| formula | system | functional | remark | result |
|---|---|---|---|---|
| homogeneous gas reaction HfI₄ + GeH₂ → Hf(GeH₂I)I₃ (bond insertion) | - | ωB97X-D3(BJ) | the bond is only partly broken in the product | reaction entropy ΔS_r (298 K, 1 bar) -143.4 J/(mol K); ΔZPE_rxn 12.5 kJ/mol |
| the gas-phase protolysis RuCl4 + HN(CH3)2 → Ru(N(CH3)2)Cl3 + HCl | - | ωB97X-D3(BJ) | a ground state's spin is unsure | reaction entropy ΔS_r (298 K, 1 bar) -11.9 J/(mol K); ΔZPE_rxn -11.5 kJ/mol |
| homogeneous gas reaction in which CuI and AlH(CH₃)₂ swap ligands to yield CuH and Al(CH₃)₂I | - | ωB97X-D3(BJ) | - | reaction entropy ΔS_r (298 K, 1 bar) -8.8 J/(mol K); ΔZPE_rxn -3.5 kJ/mol |
| gas-phase reaction Hf(MeCp)2(CH3)2 + SiH(NH2)3 → HfH(MeCp)2(CH3) + Si(CH3)(NH2)3 | second reactant: a molecular model of a hydride on nitride; surface modeled: silicon nitride | ωB97X-D3(BJ) | - | reaction entropy ΔS_r (298 K, 1 bar) 15.2 J/(mol K); ΔZPE_rxn -2.2 kJ/mol |
| gas-phase proton-transfer reaction Ta(NH₂)₂I₃ + NH₃ → Ta(NH₂)₃I₂ + HI | - | ωB97X-D3(BJ) | - | reaction entropy ΔS_r (298 K, 1 bar) -1.3 J/(mol K); ΔZPE_rxn -12.6 kJ/mol |
| gas-phase silylation Ni(dmap)2 + SiH2Cl2 → Ni(SiHCl2)(dmap) + Hdmap | Hdmap: 1-dimethylamino-2-propanol, dmap: 1-dimethylamino-2-propoxide | ωB97X-D3(BJ) | a ground state's spin is unsure | reaction entropy ΔS_r (298 K, 1 bar) 69.2 J/(mol K); ΔZPE_rxn 1.5 kJ/mol |
| gas-phase protolysis Hf(N(CH3)2)3Cp + CH3OH → Hf(N(CH3)2)2(CH3O)Cp + HN(CH3)2 | - | ωB97X-D3(BJ) | - | reaction entropy ΔS_r (298 K, 1 bar) 15.7 J/(mol K); ΔZPE_rxn 2.2 kJ/mol |
| oxidative addition reaction Pt(CH₂CHCH₂)₂ + HCl → PtH(CH₂CHCH₂)₂Cl in the gas phase | - | ωB97X-D3(BJ) | a species has a lower, rearranged form | reaction entropy ΔS_r (298 K, 1 bar) -137.8 J/(mol K); ΔZPE_rxn 12.6 kJ/mol |
| the gas-phase oxidative addition Ir(CH2CHCH2)(CO)3 + SiH4 → IrH(CH2CHCH2)(SiH3)(CO)3 | - | ωB97X-D3(BJ) | - | reaction entropy ΔS_r (298 K, 1 bar) -131.4 J/(mol K); ΔZPE_rxn 8.3 kJ/mol |
| gas-phase formation of Nb(SiH₃)F₄ and HF from NbF₅ and SiH₄ by silylation | - | ωB97X-D3(BJ) | - | reaction entropy ΔS_r (298 K, 1 bar) 19.2 J/(mol K) |
| the gas-phase protolysis Cu(hfac)(cod) + HI → Cu(cod)I + Hhfac | Hhfac: hexafluoroacetylacetone (enol), cod: 1,5-cyclooctadiene, hfac: hexafluoroacetylacetonate | ωB97X-D3(BJ) | - | reaction entropy ΔS_r (298 K, 1 bar) 50.6 J/(mol K); ΔZPE_rxn 14.8 kJ/mol |
| gas-phase oxidative addition Rh(MeCp) + SiH4 → RhH(MeCp)(SiH3) | - | ωB97X-D3(BJ) | a species has a lower isomer | reaction entropy ΔS_r (298 K, 1 bar) -153.5 J/(mol K); ΔZPE_rxn 8.0 kJ/mol |
| gas-phase reaction Ga(Me-amd)3 + H2O → Ga(OH)(Me-amd)2 + HMe-amd | Me-amd: N,N'-dimethylacetamidinato | PBE0-D3(BJ) | not checked against measurements | ΔrS(298 K, 1 bar) 48 J/(mol K) |
| gas-phase proton-transfer reaction SiH₃N(CH₃)₂ + CH₃CH(CH₃)OH → SiH₃OCH(CH₃)₂ + HN(CH₃)₂ | - | ωB97X-D3(BJ) | - | reaction entropy ΔS_r (298 K, 1 bar) -2.2 J/(mol K); ΔZPE_rxn 2.4 kJ/mol |
| gas-phase protolysis Nb((CH3)3CN)(N(CH3)2)3 + CH3OH → Nb((CH3)3CN)(N(CH3)2)2(CH3O) + HN(CH3)2 | - | ωB97X-D3(BJ) | - | reaction entropy ΔS_r (298 K, 1 bar) 20.3 J/(mol K); ΔZPE_rxn 2.8 kJ/mol |
| Cu(dmap)2 + CH₃ → Cu(CH₃N(CH₃)CHCH(CH₃)O)(dmap) + CH₄ (gas-phase abstraction) | dmap: 1-dimethylamino-2-propoxide | ωB97X-D3(BJ) | - | reaction entropy ΔS_r (298 K, 1 bar) 4.4 J/(mol K); ΔZPE_rxn 4.3 kJ/mol |